Simulation summary

crystal; symmetry; case; functional; remark; result
As1 Ge1 In1 O6; P312, No. 149; (2-1-12) surface; band alignment in G0W0 (on r²SCAN's bands); about 0.7 eV less on a face of like energy; "E_vac − E_VBM at the G0W0 level 9.79 eV; electron affinity χ of the lowest-energy surface from G_0W_0 5.22 eV"
Nb4 O20 P3 Sb1; P-4, No. 81; (001) surface; band alignment in G0W0 (on r²SCAN's bands); -; "E_vac − E_VBM at the G0W0 level 10.38 eV; electron affinity χ of the lowest-energy surface from G_0W_0 5.44 eV"
Au1 Cs3 I2; P-3m1, No. 164; (10-12) surface, against: Si; band alignment in G0W0 (on r²SCAN's bands); -; "E_vac − E_VBM at the G0W0 level 6.25 eV; electron affinity from one-shot GW 0.97 eV; G0W0 conduction band offset at the most stable surface relative to silicon 3.65 eV; hole barrier height from Si (G0W0, most stable facet) 0.31 eV; G0W0 min(CBO, VBO) vs. Si 0.31 eV"
As2 Ca3 S6; P-1, No. 2; (001) surface, against: CdTe; band alignment in G0W0 (on r²SCAN's bands); -; "E_vac − E_VBM at the G0W0 level 6.58 eV; electron affinity from one-shot GW 3.38 eV; conduction-band discontinuity ΔE_C with respect to CdTe (one-shot GW, lowest-energy surface) 1.10 eV; E_v(CdTe) − E_v (G0W0, lowest-energy facet) 0.29 eV; G0W0 barrier min(Φ_e, Φ_h) for injection from CdTe 0.29 eV"